First-principles data

| Formula | Symmetry | Theory | Mass density [g cm⁻³] | Average distance from each atom to its closest neighbor [Å] | Lattice parameter along the a axis [Å] | Lattice parameter c [Å] | Mean distance d_avg of the 6 nearest atoms from the P site [Å] | measured |
|---|---|---|---|---|---|---|---|---|
| hafnium phosphide | No. 194 | PBE | 9.428 | 2.646 | 3.644 | 6.417 | 2.646 | HfP (hexagonal, P63/mmc): density 9.78 g/cm³ (theoretical (X-ray) density) |